Calculated properties

| compound | symmetry | case | method | remark | result |
|---|---|---|---|---|---|
| AsBi3 | Cm | - | rVV10 | - | lowest Γ-point phonon frequency excluding acoustic modes (imaginary reported as negative) 29.77 cm⁻¹ |
| elpasolite Rb₂NaAlF₆ | Fm3̄m, No. 225 | - | SevenNet-l3i5+D3(BJ) (machine-learned potential) | - | average volume per atom 14.5 Å^3/atom |
| CdSnMgO₃ | P4mm, No. 99 | - | PBE+D3(BJ) | - | effective mass of electrons 0.39 mₑ |
| NbSiC₂ | P3m1, No. 156 | - | PBEsol | without LO-TO splitting | highest Γ-point phonon frequency 715 cm⁻¹ |
| ordered GaSe₀.₇₅S₀.₂₅ | P3m1, No. 156 | [11̄00] axis strained uniaxially by +2% | PBE+D3(BJ) | - | effective mass of electrons 0.12 mₑ |
| ordered ZnS₀.₅Se₀.₅ | P3m1, No. 156 | - | LDA | - | average volume per atom 21.2 Å^3/atom |
| Sr₂HfRuO₆ | I4/m, No. 87 | shear strain of +3.38% between the [110] and [001] directions | PBE | - | net magnetization 0.20 μ_B/atom |
| Hf₅Al₂C₃ | R3̄m, No. 166 | - | SevenNet-l3i5 (machine-learned potential) | - | average volume per atom 16.0 Å^3/atom |
| BaSrHfTiO6 | P42/mmc | - | SevenNet-l3i5 (machine-learned potential) | - | Hill-averaged shear modulus GH 97.49 GPa; VRH-averaged elastic modulus E 243.8 GPa; frequency of the highest optical mode at Γ in the computed cell 813.1 cm⁻¹; ΔE relative to the F4̄3m configuration 7.996 meV atom⁻¹ |
| SnSi3O8 | Immm | - | PBEsol | doubtful: two programs disagree under PBEsol | ε(0) 37.6 |
| Cd5SSe2Te2 | R3m | - | PET-OMAD-S (machine-learned potential) | - | lowest Γ-point phonon frequency excluding acoustic modes (imaginary reported as negative) 22.52 cm⁻¹ |
| BaLaZn₂Ge₂ | P6̄m2, No. 187 | with the lattice vectors of BaSrZn₂Ge₂ | PBE | - | density of electronic states g(E) within roughly 0.2 eV on either side of the Fermi level 0.446 states/eV per atom |
| OsAl₂ | I4/mmm, No. 139 | +0.8% isotropic strain within the (001) plane | PBE+SOC | - | calculated electronic band gap 0.26 eV |
| ordered Mg₀.₂Cd₀.₄Zn₀.₄S | R3m, No. 160 | - | PBE+D3(BJ) | - | average volume per atom 22.4 Å^3/atom |
| Hg-1223 (HgBa₂Ca₂Cu₃O₈) | - | +1% isotropic strain within the (001) plane | PBE | - | average volume per atom 15.7 Å^3/atom |
| ordered W₀.₂₅Mo₀.₇₅N | P3̄m1, No. 164 | -2% isotropic strain within the (0001) plane | PBE | - | density of electronic states g(E) within roughly 0.2 eV on either side of the Fermi level 0.375 states/eV per atom; E_strained − E_unstrained 18.44 meV atom⁻¹; mean in-plane stress σ∥ (positive = tensile) -15.27 GPa |